Within vdW-DF2, a neutral S-on-In antisite in InGa3Se2S2 (P3m1) (32-atom cell, from the pure elements) (remark: doubtful: it includes the strain energy of another functional's geometry) is found to have an E_f of 1.9 eV. Within GGA-PBEsol, a neutral H interstitial in BiPd (P63/mmc) (32-atom cell, Pd-rich) is found to have an E_f of 0.5 eV. A neutral Si vacancy in Ti2SiGe (P2/m) (24-atom cell, from the pure elements) was studied in r²SCAN (remark: doubtful: it includes the strain energy of another functional's geometry), where its E_f equals 2.0 eV. Pd_Sn^× in half-Heusler HfPdSn (24-atom cell, from the pure elements) was studied in DFT-LDA, where its E_f equals 2.4 eV. V_La^× in tetragonal LaSbTe (#129) (24-atom cell, from the pure elements) was studied in PET-OMat-S (machine-learned potential), where its E_f equals 5.6 eV. V_Ti^× (site 1 of 2) in rhombohedral LiInTi2O6 (#146) (40-atom cell, from the pure elements) was studied in GGA-PBEsol, where its E_f equals 15.1 eV. Within r²SCAN, B_P^× (site 2 of 4) in trigonal AlGaB2P4 (#156) (32-atom cell, from the pure elements) (remark: doubtful: it includes the strain energy of another functional's geometry) is found to have an E_f of 1.8 eV. A neutral Al vacancy (next to 2 As and 2 Sb) in GaAl4As3Sb2 (Cm) (30-atom cell, from the pure elements) was studied in GGA-PBEsol, where its E_f equals 2.6 eV. Within PET-OMat-S (machine-learned potential), V_S^× in tetragonal ReSTe (#119) (24-atom cell, from the pure elements) is found to have an E_f of 3.2 eV. As_i^× in rhombohedral Ga2PAs (#160) (32-atom cell, from the pure elements) was studied in PBEsol+D3(BJ) (remark: doubtful: it includes the strain energy of another functional's geometry), where its E_f equals 3.8 eV. V_N^× (site 4 of 4) in monoclinic Ti7NbN8 (#12) (32-atom cell, from the pure elements) was studied in r²SCAN (remark: doubtful: it includes the strain energy of another functional's geometry), where its E_f equals 2.5 eV. Within PBEsol+D3, V_S^× (next to 3 In) in trigonal In3GaSe2S2 (#156) (32-atom cell, from the pure elements) (remark: doubtful: it includes the strain energy of another functional's geometry) is found to have an E_f of 2.6 eV.